## Ta-O bond breaking by H3PO4(aq) in Ta2O5 modeled as a TaO(OH)2-OTaO(OH)2 cluster, pathway with the entering group first bound to the metal, at 1 M etchant with 2 more explicit waters
r2SCAN-D4/SMD//B3LYP-D4 results
remark: this method missed its lab check; a lower path may exist; the metal has fewer neighbors than in many solids, so may react far more easily than its film; the metal may hold too few waters; ωB97M-V's barriers on metals are below measured ones; forms with a further bridge, which can be much lower, were left out
largest free energy barrier at 25 °C measured from the reactants or any preceding minimum: 71.3 kJ/mol
log10(k_Eyring/s⁻¹) per bond at 25 °C with 1 mol/L etchant: 0.3

## monoclinic (P21/c) ZrO2 with uncompensated vacancies on 3.12% of the O sites, clamped to the polar phase's (111) plane at 0% biaxial strain, in its own lowest orientation, Zr32O62 cell
PBEsol results
remark: not checked against measurements; the monoclinic phase is strongly distorted
largest of the three pseudocubic cell lengths: 5.372 Å

## B1 MgO, Na_Mg, overall spin moment 1 μB when the defect charge is 0, 0 μB when it is -1
DD-r2SCAN results
remark: from an extrapolated curve; such barriers missed their lab check, and real ones can be far lower
classical hole trapping barrier from configuration-coordinate potential energy curves, defect charge -1 before capture: 0.00 eV
non-radiative hole-capture barrier by Marcus theory, starting from charge state -1: 0.00 eV

## GaSb (F-43m), in biaxial tension in (111), equal strains in the plane, free along its normal
r²SCAN results
relative volume change at 0.8% biaxial strain: 1.3 %
relative volume change at 2% biaxial strain: 3.2 %
relative volume change at 4% biaxial strain: 6.4 %
relative volume change at 6% biaxial strain: 9.7 %
relative volume change at 8% biaxial strain: 12.9 %
relative volume change at 10% biaxial strain: 16.3 %

## ordered Hf0.5Zr0.5O2 (#7), (V_O–V_O) defect complex, on the O site with 2 Hf + 1 Zr neighbours at a mean 2.11 Å and the O site with 2 Hf + 2 Zr neighbours at a mean 2.19 Å, net spin 1 μB at charge +3 and 0 μB at charge +2, metastable configuration at charge +3
DD-r2SCAN results
remark: one charge is never the lowest (negative U); the pair isn't bound at some charges; the host also self-traps holes; such values missed their lab check
0 K emission peak width (FWHM) for capture of a VBM hole by the +2 charge state: 0.50 eV

## reaction SiH3CH3* → CH3* + SiH3* on Ni-terminated δ-Ni2Si(100) (axes b < a < c) precovered with 13.4 Si per nm², A = 1.05 nm²
RPBE//rev-vdW-DF2 results
remark: not checked against measurements; the surface itself rearranges
surface reaction energy ΔE, each adsorbate in its own cell: -1.34 eV

## θ-Al2O3, V_O, O site type: 3 × Al at mean 1.79 Å, spin polarization 1 μB at q = +1 and 0 μB at q = 0, metastable minimum used for q = +1
DD-r2SCAN results
remark: one charge is never the lowest (negative U)
(1+/0) level relative to the valence band maximum: 4.01 eV
(1+/0) level's depth below the conduction band minimum: 4.64 eV

## interstitial B at the Σ9 (221)[1-10] symmetric tilt grain boundary in CsCl-type NiAl, boundary decorated with one B atom per 0.25 nm², elongated along its normal at 0 K with the cross-section held fixed, bicrystal cell of 56 sites, smallest width 4.0 Å, interboundary distance 14 Å
PBEsol results
remark: not checked against measurements; a lower structure of the boundary may exist; the boundary with B gave way in part first, so it may depend much on the loading steps
change in peak tensile stress relative to the pristine grain boundary: -12.9 %